First-principles data

Formula & Symmetry & Case & Functional & Remark & Result \\
\hline
Ca$_2$SiTe$_4$ & I-42m & - & PET-MAD-S 1.6+D3(BJ) (machine-learned potential) & doubtful: the cell is unstable against strain in DFT & elastic constant C11 25.73 GPa; elastic constant C12 8.07 GPa; elastic constant C13 8.07 GPa; elastic constant C33 10.63 GPa; elastic constant C44 -2.42 GPa \\
CoCu$_3$ & R-3m & - & PET-OMat-S (machine-learned potential) & - & bulk modulus 153 GPa \\
Co$_2$Al$_2$Si & P-3m1 & -1% [0001] uniaxial strain & PBEsol+DMFT & - & largest lasting moment of a d shell in the paramagnet 0.108 μB; largest instantaneous moment of a d shell 1.311 μB; mass enhancement of the quasiparticles 1.266 \\
AuInAg2 & P4/mmm & - & DFT-PBEsol & doubtful & mean Fermi velocity 9.908 10⁵ m/s \\
HfNi$_6$Al & P-6m2 & - & DFT-PBEsol & - & elastic constant C44 60.66 GPa; Poisson's ratio (Hill average) 0.339; longitudinal speed of sound in a polycrystal 5.480 km/s; transverse speed of sound in a polycrystal 2.703 km/s; elastic Debye temperature 397.4 K \\
Hf$_2$TiZr$_6$Ag$_3$ & Cmmm & - & optB86b-vdW & doubtful: it includes the strain energy of another functional's geometry & energy of mixing from HfZr2Ag and TiZr2Ag in the P4/mmm structure 5.204 meV/atom \\
KAuH$_2$ & Immm & - & vdW-DF-cx & without LO-TO splitting & highest zone-center phonon 1261 cm-1 \\
Sc$_2$PSe & P4/mmm & - & DFT (r2SCAN) & - & density of states within about 0.2 eV of the Fermi level 0.372 states/eV per atom; mean Fermi velocity 6.605 10⁵ m/s; Drude plasma energy (mean over directions) 4.860 eV; Drude plasma energy (in the basal plane) 4.835 eV; Drude plasma energy (along c) 4.909 eV; resistivity times mean free path, ρλ (mean over directions) 14.95 10⁻¹⁶ Ω m² \\